## Ga3Al3Sb2PAs3 in Cm
B1WC results
remark: doubtful: it includes the strain energy of another functional's geometry
energy of mixing from GaAlPAs and GaAlSbAs in the R3m structure: 0.066 meV/atom